formula, space group, case, functional, result, experiment
trigonal SnGa5Ni4, "P3m1, No. 156", -, r2SCAN, bulk modulus B 137 GPa, -
monoclinic TaAlO4, "P2/c, No. 13", -, r2SCAN, formation energy -3.20 eV per atom, -
tetragonal Bi4Cu3Mg4, "P-4m2, No. 115", -, r2SCAN, calculated electronic band gap 0.00 eV, -
H–Si–Si(O)–F dimers at −0.5% strain, -, -, "VASP (PBE, half hole)", Si 2p CLS (left atom) 0.05 eV; shift in 2p binding energy of the Si atom on the right 1.41 eV, -
monoclinic U2Rb2O7, "P2_1/c, No. 14", N at the O position, "the study of a defect (r2SCAN, against HSE06's band edges)", "formation energy of the defect with the Fermi level at mid-gap, under growth conditions that favour it 3.89 eV", -
Bi5SbO8(PO4)2, P2, -, r2SCAN+rVV10, formation energy -1.68 eV per atom, -
"Cu: the Cu(111) surface with 1 Cu, 2 O and 1 S added, structure 4197ae", -, -, our DFT code (PBEsol), energy relative to the starting structure -0.84 eV, -
"8% MgTe-alloyed CdTe:Na (N_Na = 10^17 cm⁻³, T_growth = 800 °C, anion share = 0.9)", -, -, VASP (PBEsol with hybrid band edges), common logarithm of the number of holes per cubic centimeter 16.63; acceptor transition level relative to the VBM 0.0633 eV; common logarithm of the solubility per cubic centimeter 20.26; supersaturation of the dopant -0.600 eV, -
hexagonal CuNaTe, "P6_3/mmc, No. 194", -, r2SCAN+rVV10, calculated electronic band gap 1.15 eV, -
orthorhombic Ru2CaGeN, "Cmcm, No. 63", -, r2SCAN, net magnetic moment μ 0.00 μB per atom, -
monoclinic SnIn3Br5, "P2_1/m, No. 11", -, r2SCAN+rVV10, mean atomic volume 32.1 A^3/atom, -
cubic Ir2CdSe4, "Fd-3m, No. 227", H in an interstitial position, "r2SCAN, against HSE06's band edges", E_C − E_D 0.61 eV; acceptor level of interstitial hydrogen above the valence-band maximum 1.07 eV; distance of the deepest charge transition level from the closer band edge 0.61 eV, -
"Si: silicon with 1 Pt and 1 H added, structure d1bf65", -, -, our DFT code (PBEsol), energy relative to the starting structure -0.44 eV, -
triclinic AlGa7Be3I16, "P1, No. 1", -, r2SCAN+rVV10, formation energy -0.46 eV per atom, -
cubic MnCsO4, "F-43m, No. 216", -, r2SCAN, D_calc 3.36 g/cm^3; E_hull (compound itself excluded from the hull) 40 meV/atom; cohesive energy 4.10 eV per atom, "MnCsO4 (orthorhombic, Pnma): density 3.579 g/cm³"
antifluorite Rh2P, -, -, r2SCAN, D_calc 9.42 g/cm^3; cohesive energy 5.60 eV per atom; total DOS at the Fermi energy 0.303 per eV per atom, density 9.367 g/cm³ (x-ray)